First-principles data

We ran HSE06 ΔSCF on r2SCAN geometries on a hafnium vacancy defect (VHf) in m-hafnium dioxide (charge -4, atom: Hf with 7 O at 1.93 to 2.41 Å, 3.1 Å from the defect) (remark: such values missed their lab check, which had only other elements; the frozen core may make Hf's shifts 10 to 20% too large) and found that its change in hafnium 4f binding energy from its perfect-crystal value is -1.23 eV. We ran r2SCAN ΔSCF on HSE06 geometries on a Hf atom (bonded to 6 O at 1.90 to 2.64 Å; 2.5 Å from the defect's centre; 0.8 Å into the monoclinic HfO2 from the interface) at an O vacancy (charge +1; spin moment 1 μB; 2.6 Å into the monoclinic HfO2 from the interface) in a stack of HfO2 (monoclinic, (001) orientation) on SiO2 (amorphous) (remark: atoms' shifts narrowly missed their lab check; one small model of the interface; the mean of any spin-split line; includes a move of the unpaired electrons, which photoemission may not show; the frozen core made Hf's shifts 21% too large in test molecules) and found that its Hf 4f core-level shift relative to the mean binding energy inside the defect-free monoclinic HfO2 is -0.10 eV. When a Hf atom (bonded to 5 O at 1.99 to 2.12 Å; 2.4 Å from the defect's centre; 0.4 Å into the amorphous HfO2 from the interface) at an O vacancy (charge 0; 1.9 Å into the amorphous Al2O3 from the interface) in a stack of bilayer of a-HfO2 on top of a-Al2O3 is calculated with r2SCAN ΔSCF on HSE06 geometries (remark: atoms' shifts narrowly missed their lab check; one small model of the interface; the frozen core made Hf's shifts 21% too large in test molecules), the Hf 4f XPS peak shift toward higher binding energy from the average position inside the amorphous HfO2 before the defect is introduced is -0.27 eV. When hafnium-site rhodium (RhHf) in HfZrO4 (hafnium zirconate) (Pc) (polar orthorhombic phase, Hf and Zr in alternate (001) planes, charge -1, atom: Hf with 7 O at 2.02 to 2.29 Å, 3.8 Å from the defect) is calculated with HSE06 ΔSCF on r2SCAN geometries (remark: such values missed their lab check, which had only other elements; the frozen core may make Hf's shifts 10 to 20% too large), the change in hafnium 4f binding energy from its perfect-crystal value is -0.39 eV. When a Hf atom (bonded to 4 O at 2.02 to 2.30 Å, 1 C at 2.06 Å and 1 N at 2.19 Å; bonded to the added C; 2.3 Å into the monoclinic HfO2(010) from the electrode's outer plane) at C on O's site (2.2 Å into the monoclinic HfO2(010) from the electrode's outer plane) in a stack of TiN(001)/m-HfO2(010)/TiN(001) stack is calculated with PBEsol ΔSCF on r2SCAN geometries (remark: atoms' shifts narrowly missed their lab check; one small model of the interface; the stack has a lower, rebuilt form; includes a wider rearrangement of the stack; without the defect, a final state screened by an electron from the metal, up to 1 eV under the poorly screened one; the frozen core made Hf's shifts 21% too large in test molecules), the Hf 4f BE shift vs. the same atom without the defect is -0.92 eV, the ΔEB^initial(Hf 4f) vs. the same atom without the defect is -0.75 eV and the final-state (screening) contribution to the Hf 4f binding energy shift relative to the same atom in the defect-free structure is -0.17 eV.